Calculated properties

Within r2SCAN, La4RhAgAu2 in R-3m is found to have an average net Bader charge per La atom of 1.38 e, an average net Bader charge per Rh atom of -1.69 e, an average net Bader charge per Ag atom of -0.92 e and an average net Bader charge per Au atom of -1.46 e.

Within r2SCAN+rVV10, RbAgSe3 in C2/c is found to have an average net Bader charge per Rb atom of 0.82 e, an average net Bader charge per Ag atom of 0.25 e and an average net Bader charge per Se atom of -0.36 e.

Cs2SrCu2Cl6 in C2/m was studied in r2SCAN+rVV10, where its average net Bader charge per Cs atom equals 0.88 e, its average net Bader charge per Sr atom equals 1.60 e, its average net Bader charge per Cu atom equals 0.59 e and its average net Bader charge per Cl atom equals -0.76 e.

Within r2SCAN, YAg2GeSe4 in Cm is found to have an average net Bader charge per Ag atom of 0.41 e, an average net Bader charge per Y atom of 1.97 e, an average net Bader charge per Ge atom of 0.76 e and an average net Bader charge per Se atom of -0.89 e.

Au3BiIn4Sr2 in P-4m2 was studied in r2SCAN, where its average net Bader charge per Sr atom equals 1.44 e, its average net Bader charge per Au atom equals -1.18 e, its average net Bader charge per In atom equals 0.23 e and its average net Bader charge per Bi atom equals -0.27 e.

Within r2SCAN+rVV10, C20H14F2N2 in P21/c is found to have an average net Bader charge per C atom of 0.15 e, an average net Bader charge per H atom of 0.07 e, an average net Bader charge per N atom of -1.30 e and an average net Bader charge per F atom of -0.69 e.

Within r2SCAN, N3Sc2Ti in I4/mmm is found to have an average net Bader charge per Sc atom of 1.83 e, an average net Bader charge per Ti atom of 1.90 e and an average net Bader charge per N atom of -1.85 e.

Ga4Ni6Y in P-6m2 was studied in r2SCAN, where its average net Bader charge per Y atom equals 1.75 e, its average net Bader charge per Ni atom equals -0.32 e and its average net Bader charge per Ga atom equals 0.05 e.